Computed values

With r2SCAN meta-GGA, we obtain for La3Cu2In3 (C2/m) an average Bader volume of La of 25.2 Å3, an average Bader volume of Cu of 19.2 Å3 and an average Bader volume of In of 31.2 Å3.